1. Rh4Zr3Sc in Pmmm: r²SCAN energy of formation -0.87 eV/atom
2. spinel FeYb2S4: r²SCAN energy of formation -1.63 eV/atom
3. CaMnO4B in Pnma: r²SCAN+U energy of formation -2.76 eV/atom
4. IrFe3P8 in P2/m: r²SCAN energy of formation -0.48 eV/atom
5. Ga5Ca in I4/mmm: r²SCAN energy of formation -0.34 eV/atom
6. FeB-type AgYb: r²SCAN energy of formation -0.34 eV/atom
7. Bi2PdCa in Cmcm: r²SCAN+rVV10 energy of formation -0.56 eV/atom
8. CoNi4Ir in P-1: r²SCAN energy of formation 0.00 eV/atom
9. Al2Nb4CN in P-3m1: r²SCAN energy of formation -0.70 eV/atom
10. LaAgZn in C2/m: r²SCAN energy of formation -0.34 eV/atom
11. La3CuGa2 in Pnma: r²SCAN energy of formation -0.49 eV/atom
12. Sn2CrLa6S14 in P1: r²SCAN energy of formation -1.87 eV/atom
13. VK2Te3O12 in R-3m: r²SCAN energy of formation -1.56 eV/atom
14. Mn2Ag3Cl8 in C2/m: r²SCAN+U+rVV10 energy of formation -1.03 eV/atom
15. PaCe3K3Se8 in R-3m: r²SCAN+rVV10 energy of formation -1.93 eV/atom
16. Ti2Fe3Al in P4/mmm: r²SCAN energy of formation -0.20 eV/atom